Simulation summary

With r2SCAN, we obtain for N diffusion along a Σ9 symmetric tilt grain boundary in bcc Mo with (114) boundary plane and [1-10] tilt axis (remark: this method missed its lab check) a segregation energy from its most stable site in bulk Mo (negative if bound) of -2.25 eV.